We ran r²SCAN+rVV10 on a single Rh adatom at an A-type step on Rh(111) with Ag in every other edge site (remark: this method missed its lab check on metal adatoms; the adatom is metastable, as it's lower once it enters or rearranges the surface; the slab's magnetism may be an artefact; the added element's arrangement is assumed) and found that its E<sub>ads</sub> at the step foot (vs. free atom, negative = bound) is -5.199 eV.
We ran HSE06 on r²SCAN+rVV10 geometries on a stack of MoSe2, WSe2 and WSe2 (bottom to top) in AbA CaC AbA stacking (sites lettered from the bottom, anions in capitals, strained to a common lattice) (remark: not checked against measurements) and found that its fraction of the CBM state localized on layer 2 from the bottom is 0.00 % and its fraction of the CBM state localized on layer 3 from the bottom is 0.00 %.
When SiHCl2 adsorbed on Si-terminated TiSi(210) (axes b < c < a) is calculated with rev-vdW-DF2, the shortest Cl–Ti bond length between adsorbate and surface is 2.51 Å, the shortest Si–Ti bond length between adsorbate and surface is 2.49 Å, the length of the longest Cl-Si bond within the adsorbed species is 2.28 Å and the intra-adsorbate Si–H bond length is 1.50 Å.
When a 6-atom Cu cluster on bare bixbyite In2O3(111) (most favorable adsorption geometry found, cluster unreacted with the surface) is calculated with HSE06+D3(BJ)//r²SCAN+rVV10 (remark: the same calculation in r2SCAN+rVV10 missed its lab check; rests on an intact structure that is metastable against reacting with the surface), the energy to split into supported clusters of 4 and 2 atoms is 0.81 eV.